the reaction Ru(C2H5)Cp(CO)2* → Ru(C2H4)Cp(CO)2* + H* on Ru(0001) precovered with 10.1 O per nm², 1.59 nm² cell by rev-vdW-DF2 (remark: this method missed its lab check on clean surfaces' barriers) → activation barrier from the adsorbed reactant 0.83 eV
reaction Al(EtCp)(CH3)2* → Al(EtCp)(CH3)* + CH3* on Al/Ru-terminated RuAl(110) by rev-vdW-DF2 (remark: this method missed its lab check; an adsorbate's ring lies on the surface, and has nearly left its metal; the top lies below the separated reactants or products) → activation barrier from the adsorbed reactant -0.02 eV
N₂H₄* dissociation into NH₂NH* + H* on the Mo(321) surface at an acac coverage of 1.8 nm⁻², 1.67 nm² cell, acac: acetylacetonate by rev-vdW-DF2 (remark: this method missed its lab check on clean surfaces' barriers; the layer has a lower arrangement that the search missed) → activation barrier from the adsorbed reactant 0.51 eV, reverse activation barrier from the separately adsorbed products 1.78 eV
reaction Rh(C2H4)2(acac)* → Rh(CH3C(O)CHC(CH2)O)(C2H4)2* + H* on Rh(211) precovered with 7.9 NH per nm², 1.78 nm² cell, acac: acetylacetonate by r2SCAN+rVV10//rev-vdW-DF2 (remark: the same calculation in rev-vdW-DF2 missed its lab check on clean surfaces' barriers; the slab's lower magnetic state isn't used) → activation barrier from the adsorbed reactant 1.39 eV, energy of the transition state relative to the gas-phase reactant -0.18 eV
surface reaction RuO₄* → RuO₃* + O* on CsCl-type RuSi (110), Ru/Si-terminated, carrying 6.2 Cl per nm² beforehand, 0.97 nm² of surface per periodic cell by r2SCAN+rVV10//rev-vdW-DF2 (remark: the same calculation in rev-vdW-DF2 missed its lab check on clean surfaces' barriers; the surface itself rearranges; the layer rearranges into a higher form than its reference, and a lower one may exist; the saddle has no imaginary mode on a rigid slab; the search may have missed a lower arrangement of the layer) → activation barrier from the adsorbed reactant 0.25 eV
reaction Al(Me-amd)(CH3)* → Al(CH3)* + Me-amd* on Al/Cu-terminated η2-CuAl(001) (axes b < c < a), Me-amd: N,N'-dimethylacetamidinate by optB88-vdW//rev-vdW-DF2 (remark: the same calculation in rev-vdW-DF2 missed its lab check; the saddle has no imaginary mode on a rigid slab) → activation barrier from the adsorbed reactant 1.04 eV
dissociation step *CHCCCHCO → *CHCCCH + *CO on the (100) facet of Ir by RPBE//rev-vdW-DF2 → activation barrier from the adsorbed reactant 0.30 eV
reaction Si2H6* → 2 SiH3* on Ni/Si-terminated NiSi(111) precovered with 6.9 Cl per nm², 1.16 nm² of surface per periodic cell by r2SCAN+rVV10//rev-vdW-DF2 (remark: the same calculation in rev-vdW-DF2 missed its lab check on clean surfaces' barriers; the surface itself rearranges; the layer rearranges into a higher form than its reference, and a lower one may exist; only an estimate, as no saddle converged) → activation barrier from the adsorbed reactant 1.03 eV, reverse activation barrier from the separately adsorbed products 1.85 eV, energy of the transition state relative to the gas-phase reactant 0.50 eV
elementary step MoOI₃* + * → MoI₃* + O* on Mo₅Si₃(110) with Si termination by RPBE//rev-vdW-DF2 → activation barrier from the adsorbed reactant 0.21 eV
the reaction Ti(N(CH3)2)(NH3)(Cp)* → Ti(N(CH3)2)(Cp)* + NH3* on N/Ti-terminated TiN(100) by r2SCAN+rVV10//rev-vdW-DF2 (remark: the same calculation in rev-vdW-DF2 missed its lab check) → activation barrier from the adsorbed reactant 0.00 eV
elementary step CoCl₂* → CoCl* + Cl* on CoSi₂(111) (Si termination) with N(CH₃)₂ pre-adsorbed at 3.6 per nm², 1.12 nm² of surface per periodic cell by optB88-vdW//rev-vdW-DF2 (remark: the same calculation in rev-vdW-DF2 missed its lab check on clean surfaces' barriers; the layer rearranges into a higher form than its reference, and a lower one may exist) → activation barrier from the adsorbed reactant 0.36 eV, reverse activation barrier from the separately adsorbed products 1.02 eV, energy of the transition state relative to the gas-phase reactant -2.94 eV, energy of the transition state less that on the clean surface, both relative to the gas 0.17 eV
elementary step NiHCl* + * → NiCl* + H* on NiAl(100) with Al termination by RPBE//rev-vdW-DF2 → activation barrier from the adsorbed reactant 0.60 eV
Al(C₂H₅)(CH₃)* → Al(CH₃)* + C₂H₅* on aluminum-terminated D0₂₃-phase ZrAl₃(110) by r2SCAN+rVV10//rev-vdW-DF2 (remark: the same calculation in rev-vdW-DF2 missed its lab check; the top lies below the separated reactants or products) → activation barrier from the adsorbed reactant -0.08 eV
reaction Ni(tmeda)Cl2* → NiCl2* + tmeda* on Ni(111), tmeda: tetramethylethylenediamine by rev-vdW-DF2 (remark: this method missed its lab check; the barrier may be far too high, as the path may not begin at the reactant's lowest pose; it probably has a faster way to split; only an estimate, as no saddle converged) → activation barrier from the adsorbed reactant 0.27 eV, energy of the transition state relative to the gas-phase reactant -1.94 eV
the reaction HCN* → CN* + H* on Si-terminated Mo3Si(110) precovered with 17.7 Si per nm², 1.35 nm² cell by r2SCAN+rVV10//rev-vdW-DF2 (remark: the same calculation in rev-vdW-DF2 missed its lab check on clean surfaces' barriers; the surface itself rearranges; the search may have missed a lower arrangement of the layer; the saddle is mainly another motion than the bond's breaking) → activation barrier from the adsorbed reactant 1.44 eV, energy of the transition state relative to the gas-phase reactant -0.11 eV
the reaction Al(dmap)I* → Al(dmap)* + I* on Al/Cu-terminated θ-CuAl2(101), dmap: 1-dimethylamino-2-propoxide by r2SCAN+rVV10//rev-vdW-DF2 (remark: the same calculation in rev-vdW-DF2 missed its lab check) → activation barrier from the adsorbed reactant 0.35 eV